Relaxed structures from a DFT study of HBr adsorbed on GaAs(100)-(2×2), ending in As-S pairs

They can include metastable forms and reference structures, such as a clean host or a free molecule. Learned potentials proposed many of the starting structures, and made any amorphous part.

A slab (As36BrGa32H5S4), relaxed in r2SCAN+rVV10 with the first 36 atoms held:
78
Lattice="11.2952 0 0 0 11.2952 0 0 0 30" pbc="T T F"
H 3.928 4 5
H 10.191 4.471 5
H 9.575 9.648 5
H 4.544 10.119 5
As 6.583 0.917 6.046
As 1.889 1.906 6.046
As 0.935 6.565 6.046
As 7.536 7.554 6.046
As 3.643 3.648 6.442
As 10.476 4.823 6.442
As 9.291 9.296 6.442
As 4.828 10.471 6.442
Ga 2.82 0.202 7.57
Ga 5.652 2.622 7.57
Ga 0.201 2.829 7.589
Ga 2.623 5.642 7.589
Ga 8.467 5.849 7.57
Ga 0.004 8.27 7.57
Ga 5.848 8.477 7.589
Ga 8.271 11.29 7.589
As 9.883 1.412 8.9
As 7.059 4.236 8.859
As 4.236 7.059 8.9
As 1.412 9.883 8.859
As 4.236 1.412 9.121
As 9.883 7.059 9.121
As 1.412 4.236 9.159
As 7.059 9.883 9.159
Ga 0 0 10.432
Ga 5.648 0 10.432
Ga 2.824 2.824 10.432
Ga 8.471 2.824 10.432
Ga 0 5.648 10.432
Ga 5.648 5.648 10.432
Ga 2.824 8.471 10.432
Ga 8.471 8.471 10.432
As 1.456 1.36 11.846
As 7.017 1.464 11.845
As 4.301 4.179 11.846
As 9.819 4.292 11.838
As 7.101 7.008 11.846
As 1.37 7.111 11.845
As 9.951 9.825 11.844
As 4.168 9.941 11.84
Ga 11.277 2.831 13.086
Ga 2.846 5.648 13.093
Ga 5.614 8.468 13.086
Ga 8.496 11.294 13.085
Ga 5.665 2.835 13.426
Ga 8.462 5.636 13.418
Ga 0.015 8.479 13.427
Ga 2.808 11.28 13.424
As 9.885 1.417 14.424
As 1.403 4.246 14.402
As 4.228 7.063 14.438
As 7.053 9.883 14.386
As 4.234 1.409 14.902
As 7.066 4.239 14.937
As 9.89 7.049 14.902
As 1.419 9.875 14.948
Ga 2.603 2.947 16.045
Ga 8.218 8.547 16.023
Ga 5.871 11.175 16.048
Ga 11.223 0.261 16.057
Ga 8.591 2.602 16.076
Ga 0.235 5.541 16.085
Ga 5.539 5.874 16.075
Ga 2.931 8.228 16.11
S 10.437 3.692 17.239
S 3.72 4.752 17.211
S 4.791 9.338 17.232
S 9.305 10.459 17.157
As 7.66 0.797 17.572
As 0.804 2.055 17.581
As 2.05 6.394 17.614
As 6.444 7.69 17.583
H 10.001 9.05 18.512
Br 10.576 7.782 19

A slab (As36BrGa32H5S4), relaxed in r2SCAN+rVV10 with the first 36 atoms held:
78
Lattice="11.2952 0 0 0 11.2952 0 0 0 30" pbc="T T F"
H 3.928 4 5
H 10.191 4.471 5
H 9.575 9.648 5
H 4.544 10.119 5
As 6.583 0.917 6.046
As 1.889 1.906 6.046
As 0.935 6.565 6.046
As 7.536 7.554 6.046
As 3.643 3.648 6.442
As 10.476 4.823 6.442
As 9.291 9.296 6.442
As 4.828 10.471 6.442
Ga 2.82 0.202 7.57
Ga 5.652 2.622 7.57
Ga 0.201 2.829 7.589
Ga 2.623 5.642 7.589
Ga 8.467 5.849 7.57
Ga 0.004 8.27 7.57
Ga 5.848 8.477 7.589
Ga 8.271 11.29 7.589
As 9.883 1.412 8.9
As 7.059 4.236 8.859
As 4.236 7.059 8.9
As 1.412 9.883 8.859
As 4.236 1.412 9.121
As 9.883 7.059 9.121
As 1.412 4.236 9.159
As 7.059 9.883 9.159
Ga 0 0 10.432
Ga 5.648 0 10.432
Ga 2.824 2.824 10.432
Ga 8.471 2.824 10.432
Ga 0 5.648 10.432
Ga 5.648 5.648 10.432
Ga 2.824 8.471 10.432
Ga 8.471 8.471 10.432
As 1.457 1.357 11.843
As 7.015 1.464 11.846
As 4.302 4.179 11.844
As 9.817 4.293 11.842
As 7.101 7.008 11.844
As 1.369 7.112 11.845
As 9.948 9.827 11.843
As 4.171 9.94 11.845
Ga 8.492 -0.001 13.088
Ga 11.272 2.82 13.081
Ga 2.847 5.648 13.087
Ga 5.626 8.473 13.09
Ga 5.664 2.836 13.428
Ga 8.455 5.64 13.422
Ga 0.014 8.48 13.423
Ga 2.807 11.283 13.428
As 9.883 1.413 14.426
As 1.41 4.233 14.387
As 4.238 7.058 14.431
As 7.067 9.876 14.399
As 4.235 1.412 14.907
As 7.061 4.24 14.944
As 9.879 7.062 14.899
As 1.407 9.884 14.946
Ga 2.587 2.936 16.049
Ga 0.212 5.526 16.036
Ga 5.884 11.183 16.048
Ga 11.175 0.234 16.082
Ga 8.586 2.596 16.076
Ga 5.539 5.883 16.085
Ga 2.95 8.257 16.074
Ga 8.252 8.586 16.07
S 10.438 3.692 17.228
S 3.683 4.776 17.228
S 4.79 9.344 17.231
S 9.325 10.442 17.236
As 2.03 6.418 17.542
As 7.675 0.79 17.574
As 0.792 2.046 17.576
As 6.444 7.697 17.588
H 0.031 6.594 19.075
Br 10.017 7.196 19.128

A slab (As36BrGa32H5S4), relaxed in r2SCAN+rVV10 with the first 36 atoms held:
78
Lattice="11.2952 0 0 0 11.2952 0 0 0 30" pbc="T T F"
H 3.928 4 5
H 10.191 4.471 5
H 9.575 9.648 5
H 4.544 10.119 5
As 6.583 0.917 6.046
As 1.889 1.906 6.046
As 0.935 6.565 6.046
As 7.536 7.554 6.046
As 3.643 3.648 6.442
As 10.476 4.823 6.442
As 9.291 9.296 6.442
As 4.828 10.471 6.442
Ga 2.82 0.202 7.57
Ga 5.652 2.622 7.57
Ga 0.201 2.829 7.589
Ga 2.623 5.642 7.589
Ga 8.467 5.849 7.57
Ga 0.004 8.27 7.57
Ga 5.848 8.477 7.589
Ga 8.271 11.29 7.589
As 9.883 1.412 8.9
As 7.059 4.236 8.859
As 4.236 7.059 8.9
As 1.412 9.883 8.859
As 4.236 1.412 9.121
As 9.883 7.059 9.121
As 1.412 4.236 9.159
As 7.059 9.883 9.159
Ga 0 0 10.432
Ga 5.648 0 10.432
Ga 2.824 2.824 10.432
Ga 8.471 2.824 10.432
Ga 0 5.648 10.432
Ga 5.648 5.648 10.432
Ga 2.824 8.471 10.432
Ga 8.471 8.471 10.432
As 1.454 1.361 11.845
As 7.017 1.464 11.846
As 4.303 4.177 11.844
As 9.816 4.293 11.84
As 7.103 7.007 11.847
As 1.369 7.111 11.845
As 9.948 9.827 11.845
As 4.172 9.94 11.839
Ga 8.494 0 13.093
Ga 11.262 2.82 13.086
Ga 2.849 5.646 13.086
Ga 5.629 8.479 13.086
Ga 5.663 2.832 13.427
Ga 8.456 5.632 13.425
Ga 0.018 8.482 13.426
Ga 2.814 11.284 13.418
As 9.876 1.415 14.438
As 1.405 4.235 14.387
As 4.237 7.066 14.424
As 7.052 9.894 14.402
As 4.242 1.402 14.903
As 7.067 4.227 14.948
As 9.882 7.056 14.903
As 1.419 9.886 14.937
Ga 2.571 2.9 16.024
Ga 0.223 5.527 16.049
Ga 8.251 8.594 16.046
Ga 11.187 0.226 16.076
Ga 8.579 2.58 16.11
Ga 5.574 5.908 16.056
Ga 2.943 8.25 16.077
Ga 5.883 11.188 16.084
S 10.438 3.69 17.232
S 3.657 4.811 17.157
S 4.789 9.339 17.239
S 9.368 10.4 17.212
As 7.697 0.747 17.614
As 0.796 2.042 17.583
As 2.013 6.445 17.573
As 6.451 7.702 17.581
H 4.357 3.403 18.518
Br 4.928 2.133 19.003
